V3N (P6322, No. 182) by HSEsol => lowest zone-center optical phonon frequency (negative if imaginary) -70.28 cm^-1